{"compound": "ScOsGe", "space_group": "P-62m, #189", "method": "r²SCAN+SOC", "theoretical energy band gap [eV]": 0.00}
{"compound": "Nb8Ru", "space_group": "I4/mmm", "system": "(101) surface, 9.2 Å film", "method": "r2SCAN", "theoretical energy band gap [eV]": 0.00}